DFT results

According to LAK on r²SCAN geometries, InGaZnO4 (R3m) containing 3.1×10²¹ cm⁻³ of Ce_In defects (25% of In sites) (host crystal with unmixed Ga and Zn layers at its undoped r2SCAN lattice constants, regularly spaced neutral dopants, without spin-orbit effects) (remark: not checked against measurements; dopant states pin the Fermi level, so the carrier count is an estimate) has a mean energy of the second-lowest majority-spin Ce f level in the conduction band (above the valence band edge) of 4.43 eV, a bottom of the second-lowest majority-spin Ce f level in the conduction band (above the valence band edge) of 4.31 eV, a top of the second-lowest majority-spin Ce f level in the conduction band (above the valence band edge) of 4.48 eV, a filling of the second-lowest majority-spin Ce f level in the conduction band of 0.0 % and a share on Ce of the second-lowest majority-spin Ce f level in the conduction band of 83 %.